Computed values

[r2SCAN+rVV10] RhY (space group P63/mmc): density of states within about 0.4 eV of the Fermi level = 0.399 states/eV per atom
[WC] Rh2W (space group Cmcm) (remark: doubtful: it includes the strain energy of another functional's geometry): energy of formation = -0.3 eV per atom
[HSE] SnAuPd2 (space group Fm-3m): calculated band gap = 0.0 eV
[LDA] ZnAlY6Mg4 (space group P2/m), superlattice with 1/1 periodicity (remark: doubtful: it includes the strain energy of another functional's geometry): energy of formation = -0.2 eV per atom
[r²SCAN] RuPdBaSi2 (space group I-4m2): reflectance at 589 nm = 43.92 %, refractive index at 589 nm = 2.769, extinction coefficient at 589 nm = 2.354, refractive index at 193 nm = 1.758, extinction coefficient at 193 nm = 1.389
[r²SCAN] BaSrNi2Zn2Ge4 (space group C222): energy of formation = -0.4 eV per atom
[HSE] Al2Rb2AsP (space group P2/m), superlattice with 1/1 periodicity: calculated band gap = 1.1 eV
[r²SCAN] WPtPd (space group Imm2): energy of formation = -0.2 eV per atom
[r²SCAN] Cr4Fe2AlGa (space group Pmmn), 2 + 2 superlattice: volume = 11 Å³ per atom
[GGA-PBEsol] Al2Ti2PtRh2 (space group P21/m), superlattice with 2/2 periodicity: bulk modulus = 177 GPa
[SevenNet-0 (machine-learned potential)] Zn2Ir2VTiMg2 (space group Pmn21), superlattice with 2/2 periodicity: volume = 15 Å³ per atom
[LDA] ordered Ba0.5Sr0.5Pb2 (space group P2/m), superlattice with 1/1 periodicity: energy of formation = -0.5 eV per atom